## tetragonal La2PdGa3Ge4 (P-4m2, tetragonal)
r2SCAN results
interband ε2 at 3 eV: 16
interband ε2 at 5 eV: 8.1

## monoclinic KNiNpSe3 (P21/m, monoclinic)
r2SCAN+rVV10 results
absolute value of eQV_zz/h at the nickel nucleus: 14.8 MHz
highest-frequency Ni NQR line: 8.10 MHz

## VRuP2 (Pmc21)
r2SCAN results
V 3d projected DOS at the Fermi level (states/eV per V atom): 0.96
Ru 4d projected DOS at the Fermi level (states/eV per Ru atom): 0.53
P 3p projected DOS at the Fermi level (states/eV per P atom): 0.092

## orthorhombic BeSeO3·H2O (P212121, orthorhombic)
r2SCAN results
hull distance: 0.0 meV/atom
E_coh per atom: 4.24 eV atom⁻¹
ρ: 3.11 g/cm^3

## CuAu2Zn6 (Immm)
r2SCAN results
nearest-neighbour Cu–Zn distance: 2.50 Å
nearest-neighbour Au–Zn distance: 2.62 Å

## La2Cu2Ga3 (C2/m)
r2SCAN results
Drude plasma frequency: 3.60 eV
root-mean-square Fermi velocity: 4.24 ×10⁵ m/s
bulk resistivity × electron mean free path: 17.4 ×10⁻¹⁶ Ω m²
ħω_p,min: 3.46 eV
largest principal plasma frequency: 3.79 eV
resistivity–mean free path product along the best axis: 16.1 ×10⁻¹⁶ Ω m²

## tetragonal Y15C19 (P4/mnc, tetragonal)
r2SCAN results
occupation n_4d per Y atom: 1.8
Y 4d-band center vs. EF (occupied states): -2.97 eV
occupation n_2p per C atom: 3.2
C 2p-band center vs. EF (occupied states): -3.69 eV

## cubic gadolinium sesquioxide
r2SCAN results
band-gap shift per unit pressure: 8.7 meV/GPa
calculated volume deformation potential of the band gap aV: -1.23 eV
calculated direct band gap deformation potential ∂Eg,dir/∂ln V: -1.61 eV
d ln μ/d ln V of the magnetic moment μ: 0.02
bulk modulus of elasticity: 142 GPa
measured: bulk modulus = 134 GPa (cubic C-type, pressure derivative fixed at 4)

## orthorhombic Fr2AgBi (Cmcm, orthorhombic)
r2SCAN+rVV10 results
occupation n_4d per Ag atom: 9.9
Ag 4d-band center vs. VBM (occupied states): -3.92 eV
occupation n_6s per Bi atom: 1.8
Bi 6s-band center vs. VBM (occupied states): -9.81 eV
occupation n_6p per Bi atom: 4.4
Bi 6p-band center vs. VBM (occupied states): -0.84 eV

## Cu3Au-type La3In
r2SCAN results
volume magnetization μ0M: 0.083 T
spin polarization at the Fermi level: 16 %

## rhombohedral silver antimony diselenide (AgSbSe2) (R-3m, rhombohedral)
r2SCAN results
calculated band gap with SOC: 0.00 eV
measured: AgSbSe2 (Fm-3m): band gap = 0.58 eV (298 K)

## trigonal TlPt2S3 (P-3m1, trigonal)
r2SCAN results
energy separation ΔE to the next valence band: 0.28 eV

## tetragonal Y2Pd4AlGe3 (P-4m2, tetragonal)
r2SCAN results
average net Bader charge per Y atom: 1.78 e
average net Bader charge per Pd atom: -1.17 e
average net Bader charge per Al atom: 1.64 e
average net Bader charge per Ge atom: -0.17 e

## MnZrTaO6 (P42nm)
r2SCAN+U results
effective mass of electrons in the (001) plane: 32 mₑ
me* along c: 34 mₑ

## monoclinic Y2Co3Si5 (C2/c, monoclinic)
r2SCAN results
largest sphere-integrated spin magnetisation: 0.64 μ_B

## Ba3La2UP6 (C2/m)
r2SCAN+rVV10 results
electron effective mass along b: 6.4 mₑ
me* at 4° from a: 7.0 mₑ
electron effective mass along a direction 4° from the reciprocal axis c*: 8.5 mₑ